Simulation summary

crystal  case  theory  remark  BE(Zn 2p3/2) relative to E_vac of the surface prior to adsorption (single-line experimental calibration) [eV]
hydroxylated wurtzite ZnO(10-10), with 3.0 terminal OH, 3.0 bridging OH and 3.0 H2O per nm²  Zn atom (in C2H5Zn; bonded to C, and to 2 O of the surface) of the adsorbed product of the step O-H* + ZnEt2 → O-ZnEt* + C2H6, coverage 0.75 per nm²  r2SCAN ΔSCF on r2SCAN+rVV10 geometries  its lab check passed, but had no case like this; its calibration, in a metal, may not carry over; the product may have lower forms  1026.69